DFT results

Compound	Space group	Theory	Modulus of elasticity in shear [GPa]	Young's modulus of elasticity [GPa]
MgZnNi3O8	R3m	r2SCAN+U	58	153